Within rev-vdW-DF2, MoF₅ adsorbed on F-precovered Mo(110) with 10.7 F atoms per nm² (slab area 1.12 × 10⁻¹⁴ cm² per cell) (remark: the layer rearranges into a higher form than its reference, and a lower one may exist; an adsorbed state may be short-lived; it may split as it lands; the layer has a lower arrangement that the search missed) is found to have a minimum Mo-Mo bond length between adsorbate and surface of 2.63 angstrom, a shortest adsorbate-to-substrate F–Mo bond distance of 2.12 angstrom and a maximum Mo-F bond length within the adsorbate of 2.03 angstrom.